At the PBEsol level, Si: the Si(001) surface with 2 Ge and 3 H added, structure c74e1b shows an E − E_initial of -0.67 eV.